At the GGA-PBEsol level, Sc2SnHfO6 in R-3 (at 3 GPa) shows a cell length a of 5.595 Å, a c lattice constant of 15.01 Å, a volumetric mass density of 5.916 g/cm3, a mean nearest-neighbour (NN) spacing of 2.066 Å and an average distance from the Sn site to its 6 nearest neighbors of 2.454 Å.